DFT results

r2SCAN + Landauer transport run on hcp Ru(0001) / AlNi-terminated Cmmm Ni5Al3(001) junction, bottom-to-top order, 15:4 surface-cell match, maximum strain 2.7%, 14° twist between close-packed rows of successive crystals (remark: this method missed its lab check on sharp joins of pure metals; an idealized interface; it has moments that may be an artifact) finished: specific resistance = 1.93 fΩ m², mean electron reflection probability (incident from the lower Ru) = 80.1 %, mean electron reflection probability (incident from the upper Ni5Al3) = 49.2 %, Landauer conductance per area = 0.3346 ×10¹⁵ S/m²
r2SCAN meta-GGA run on a-Ga-Zn-O (cation ratio Ga:Zn = 2:1), Ga atom (bonded to 4 O and 1 H; to 4 O without the defect; 1.69 Å from the defect) at interstitial H (charge -1; as H on metal; nearest metals Zn at 1.7 Å, Ga at 1.7 Å, Ga at 2.8 Å, Ga at 3.0 Å and Ga at 3.4 Å) (remark: not checked against measurements; a learned potential made the glass; usually not the lowest form at this charge; without the cell's charged background, about 0.2 eV higher per unit of positive charge; with the core hole its sign may differ) finished: initial-state Ga 1s binding-energy shift (relative to its element's mean in the defect-free film) = 0.38 eV, initial-state Ga 1s binding-energy shift (relative to the same atom without the defect) = 0.23 eV
r2SCAN+rVV10 run on a shorted capacitor of polar (Pca21) Hf0.5Zr0.5O2 (001) between Si-ended CoSi2(001) electrodes, 8 cation planes thick, ordered alloy, fluorite-type CoSi2 strained to fit the film, abrupt single-domain model, polarization counted from cubic fluorite, with 1/2 O removed and 1/2 F added for each outermost cation at its top interface, polarized toward the top interface, at the interface that the polarization points away from (remark: not checked against measurements; the electrode is strained by up to 5.1%) finished: distance from the film's outermost cations to the electrode's first plane = 2.86 Å, buckling of the electrode's first plane = 0.09 Å, Bader charge of the nearer half of the electrode = 4.13 e/nm², mean Bader charge of the film's outermost O = -1.50 e, greatest height of the film's O beyond its outermost cations = 1.23 Å
rev-vdW-DF2 run on cyclo[C(CH)CHCHCHCH]* on Hf/N-terminated HfN(100) finished: net Bader charge on the adsorbate = -1.59 e, work function change on adsorption (one adsorbate per 1.03 nm²) = 0.42 eV, highest harmonic wavenumber of the adsorbate = 3127 cm-1
harmonic transition-state theory on rev-vdW-DF2 run on reaction Ni(tmeda)(C2H5)Cl* + H* → Ni(tmeda)Cl* + C2H6* on Al-terminated Ni2Al3(10-11), tmeda: tetramethylethylenediamine (remark: this method missed its lab check on barriers; a bond is so stretched that an adsorbate may be little more than its pieces; a pose with a barely broken bond is lower) finished: log10 of the forward rate constant in s⁻¹ (200 °C, per site at unit coverages) = -2.1, log10 of the forward rate constant in s⁻¹ (300 °C, per site at unit coverages) = 0.7, log10 of the forward rate constant in s⁻¹ (400 °C, per site at unit coverages) = 2.6
r2SCAN meta-GGA run on 4H-SiC, vanadium-on-silicon substitution adjacent to a beryllium-on-silicon substitution, ground-state structure at each charge state q (remark: not checked against measurements) finished: transition level above valence band (-1/-2) = 1.84 eV, pressure coefficient of the transition level's height above the valence band (-1/-2) = 12 meV/GPa, pressure coefficient of the transition level's depth below the conduction band (-1/-2) = -10 meV/GPa
r2SCAN+rVV10 run on barium-doped Hf0.5Zr0.5O2, antipolar orthorhombic phase (Pbca), 3.12% of cation sites doped, 1.56% of oxygen sites vacant as compensation, -2% biaxial strain relative to the polar phase's (001) plane, lowest-energy orientation for this phase, one Zr16Hf15BaO63 SQS cell finished: effective coordination number of O = 3.3, mean bond length of O = 2.136 Å
HSE06 hybrid DFT run on monoclinic HfO2 (No. 14), technetium-on-hafnium substitution, charge -1, spin 1, about C1 symmetry, nucleus: Hf with 7 O at 2.04 to 2.25 Å, 3.39 Å from the atom with the most spin (remark: hardly checked against measurements for such a metal; the isotropic part lacks core polarization) finished: isotropic ¹⁷⁷Hf hyperfine coupling a = 5.38 MHz, axial ¹⁷⁷Hf hyperfine coupling b (A∥ = a + 2b) = 0.26 MHz